The (01-12) surface of Y2Zr3Zn2 (space group R3m) (ending in Zr over Zr and Zn) was studied in r²SCAN, where its WF equals 3.13 eV.